Calculated properties

r²SCAN gives hexagonal MoNb3B8 (P6/mmm) (partner: Mg(0001), face: (0 0 1)) an adhesion work on the Mg(0001) surface (r2SCAN meta-GGA) of 3.38 J/m2.